DFT results

TASK run on an O vacancy with added H near the interface of orthorhombic Hf0.5Zr0.5O2(100) on amorphous SiO2, 5.9 Å into the orthorhombic Hf0.5Zr0.5O2 from interface 1 (remark: one site in one model; a metastable level in HSE06; the passivant doesn't stay bonded at the defect; a nearby site is lower; a lower state of another sort isn't counted; its depth differs with its charge; the same calculation in HSE06 missed its lab check) finished: E(+3/+2) − Ev, orthorhombic Hf0.5Zr0.5O2 = 3.13 eV
HSE06 run on an O vacancy near the interface of orthorhombic Hf0.5Zr0.5O2(100) on amorphous Al2O3, 5.1 Å into the amorphous Al2O3 from interface 2, at a site bonded to 3 Al (remark: one site in one model; a metastable level; this method missed its lab check) finished: E(+1/0) − Ev, orthorhombic Hf0.5Zr0.5O2 = 3.20 eV, depth of the (+1/0) trap level below the conduction band edge of orthorhombic Hf0.5Zr0.5O2 = 2.37 eV, (+1/0) charge transition level above the VBM of amorphous Al2O3 = 2.91 eV, CTL (+1/0) depth below the a-Al2O3 CBM = 2.53 eV